reaction MoO2H2(g) + e⁻ → Mo(O)H2⁺(g) + O⁻(g) + e⁻; ωB97M-V//ωB97X-D3(BJ) (remark: not checked against measurements); 0 K thermochemical limit for the reaction: 13.14 eV
aqueous [Pb(C2H4NO2)(H2O)3]⁺ ion, roughly square pyramidal, singlet, ligand bound by 1 amine N and 1 carboxyl O; ligand, in any protonation state: glycinate; ωB97M-V/SMD//B3LYP-D4 with no outer waters; intrinsic atomic orbital partial charge on lead: 1.27 e; intrinsic atomic orbital charge on the glycinate ligand: -0.58 e; average IAO charge per water ligand: 0.10 e; intrinsic atomic orbital (IAO) charge of the most positive hydrogen: 0.425 e
amorphous-phase InGaZnO4, O atom (bonded to 2 Ga and 1 Zn; 3.00 Å from the defect) at an O vacancy (charge +2; the missing O was bonded to 1 Ga and 2 Zn; nearest metals Zn at 1.9 Å, Ga at 2.1 Å, Zn at 2.6 Å, Zn at 2.8 Å and Zn at 3.3 Å); HSE06 on r2SCAN geometries (remark: such values missed their lab check; a learned potential made the glass); C_Q (e²qQ/h) of ¹⁷O: 5.46 MHz
GaSe-type AlTe monolayer on a polar α-In2Se3 monolayer, 1×1 on 1×1 cells, the polar layer strained to fit, the polar layer's dipole away from GaSe-type AlTe, which lies on its sixfold side; rev-vdW-DF2 (remark: not checked against measurements); theoretical Eg: 0.21 eV
gas-phase dissociation GaMe(NMe2) → Ga(NMe2) + CH3; CCSD(T)//ωB97X-D3(BJ) (remark: not checked against measurements); BDE at 0 K: 1.09 eV
the gas-phase dissociation BH2(NEt2) → BH(NEt2) + H; PBE0-D3(BJ)//ωB97X-D3(BJ) (remark: not checked against measurements); BDE at 0 K: 4.33 eV
disordered RuO2 layer on Ru(0001), with 3.8 OH per nm² (a model of ruthenium's native oxide), reaction MoOF4 → MoOF3* + F*, 1.57 nm² cell; rev-vdW-DF2//r2SCAN+rVV10 (remark: not checked against measurements; its electronic state is in doubt; one patch of a glass that a learned potential made); reaction energy with the products still adsorbed, referenced to the separated reactants: -0.82 eV
OH adlayer on the Co/Si-terminated CoSi2(110) surface, 1.21 nm² cell; r2SCAN+rVV10//rev-vdW-DF2 (remark: not checked against measurements; lies above a mixture of thinner and denser layers in rev-vdW-DF2); ΔEf per adsorbate at 4.9 nm^-2 vs. H2O(g) and H2(g), mean: -1.10 eV; ΔEf per adsorbate at 6.6 nm^-2 vs. H2O(g) and H2(g), mean: -1.07 eV
cubic GaAs in F-43m, in compression along [100], other stresses relaxed; r2SCAN; dilatation ΔV/V0 at an applied compressive strain of 24%: -7.9 %; dilatation ΔV/V0 at an applied compressive strain of 26%: -8.8 %; dilatation ΔV/V0 at an applied compressive strain of 28%: -9.6 %
free-standing (011) slab of monoclinic (P21/c) HfO2 with 8 cation layers, with 1 H2O taken up on each face per 37 Å² cell; LDA on r2SCAN+rVV10 geometries (remark: the same calculation in r2SCAN+rVV10 missed its lab check); surface formation energy (mean of both faces, relative to the crystal and free H2O at 0 K): 0.77 J/m²; binding energy per adsorbed H2O relative to the pristine film (negative for favorable binding): -2.468 eV
bare Si(100), with buckled dimers (p(2×2)), C atom (in C2F3O2; bonded to 3 F and C) of reacted CF3COOH (split into C2F3O2 (on Si) and H (on Si)), coverage 0.85 per nm²; HSE06 ΔSCF on r2SCAN+rVV10 geometries (remark: other products may be lower; less sure, as electrons probably drifted into a level that the hole pulls down); C 1s core ionization energy (relative to the vacuum level of the surface with no adsorbate, calibrated using one experimental peak): 296.75 eV
polar orthorhombic (Pca21) ZrO2 with Ba on 3.12% of the cation sites and compensating vacancies on 1.56% of the O sites, clamped to the polar phase's (111) plane at -2% biaxial strain, in its own lowest orientation, one quasi-random Zr31BaO63 cell; r2SCAN (remark: not checked against measurements); shortest pseudocubic lattice parameter: 5.039 Å; second-longest pseudocubic lattice parameter: 5.089 Å; longest pseudocubic axis: 5.260 Å
gas-phase reaction TeMe(iBu) → TeMe + iBu; ωB97M(2)//PBE0-D3(BJ) (remark: spin-orbit coupling is treated only roughly); bond-breaking enthalpy at 298 K: 223.0 kJ mol⁻¹
CH2NCH(ads) → CH2NC(ads) + H(ads) on NiSi(010) (Ni/Si termination, b < a < c); harmonic transition-state theory on optB88-vdW//rev-vdW-DF2 (remark: the same calculation in rev-vdW-DF2 missed its lab check on barriers); log₁₀ of the forward rate constant kf (s⁻¹) at 200 °C: 1.2; log₁₀ of the forward rate constant kf (s⁻¹) at 300 °C: 3.3; log₁₀ of the forward rate constant kf (s⁻¹) at 400 °C: 4.9; log10 of the reverse rate coefficient in s⁻¹ per surface site at 300 °C, for unit coverages of the reacting species: 5.7
hexagonal Ru in P63/mmc, interstitial C paired with Ti substituting for Ru, 96-site supercell, 2.07 Å apart, sharing 4 host neighbours, C beside 5 Ru; RPBE on rescaled r2SCAN geometries (remark: not checked against measurements); pair binding energy (positive when binding is favorable): 0.437 eV
nitrogen substituting for oxygen in amorphous indium gallium zinc oxide (In:Ga:Zn = 2:2:1), at an O site originally bonded to Ga at 1.83 Å, Ga at 1.87 Å, In at 2.19 Å; r2SCAN (remark: a learned potential made the glass; not checked against measurements, and a related check on crystals missed; a single hole may be bound too weakly; one site in one model); effective Hubbard correlation energy U of the defect: 0.30 eV